Within LDA, GaBr2I (space group P-1) is found to have a lowest q = 0 optical phonon frequency ν_opt (minus sign if imaginary) of 26.98 cm⁻¹. FeW3 (space group Fm-3m) was studied in AM05 (remark: not the ground state), where its lowest q = 0 optical phonon frequency ν_opt (minus sign if imaginary) equals 156.7 cm⁻¹. TiCs2Se3 (space group Cmcm) (-1% biaxial strain in the (010) plane) was studied in GGA-PBEsol, where its lowest q = 0 optical phonon frequency ν_opt (minus sign if imaginary) equals 28.96 cm⁻¹. ordered In0.75Ga0.25P0.5Sb0.5 (space group C2) (+3% biaxial strain in the (100) plane, other dimensions held) was studied in r²SCAN, where its lowest q = 0 optical phonon frequency ν_opt (minus sign if imaginary) equals 58.06 cm⁻¹. Within PET-OMAD-S (machine-learned potential), Mg3BeS4 (space group I-42m) is found to have a lowest q = 0 optical phonon frequency ν_opt (minus sign if imaginary) of 120.6 cm⁻¹. ZnNaCl3 (space group R-3) was studied in GGA-PBEsol, where its lowest q = 0 optical phonon frequency ν_opt (minus sign if imaginary) equals 72.34 cm⁻¹. Within GGA-PBEsol, ordered Ba0.5Sr0.5Bi5 (space group C2/m) (+4.5% shear strain between [010] and [100]) is found to have a lowest q = 0 optical phonon frequency ν_opt (minus sign if imaginary) of 17.62 cm⁻¹. AuScO2 (space group R-3m) was studied in GGA-PBEsol, where its lowest q = 0 optical phonon frequency ν_opt (minus sign if imaginary) equals 111.1 cm⁻¹, its average high-frequency dielectric constant equals 7.619, its lattice thermal conductivity (κ_xx + κ_yy + κ_zz)/3 at 300 K equals 10.60 W/m-K, its κ_l,avg (300 K, no isotope scattering) equals 10.60 W/m-K and its mean long-wavelength refractive index equals 2.760.